DFT results

According to hybrid DFT (HSE06), the Zn$_{Ga}$-In$_{Ga}$ associate in hexagonal gallium nitride (charge 0, spin 1/2, about Cs symmetry, nucleus: Ga with 4 N at 1.91 to 1.95 Å, 3.8 Å from the atom with the most spin, mean of 2 alike) (remark: the isotropic part lacks core polarization) has an isotropic hyperfine parameter a(⁶⁹Ga) of -29.4 MHz and a dipolar hyperfine coupling T(⁶⁹Ga) (A∥ = A$_{iso}$ + 2T) of -0.56 MHz.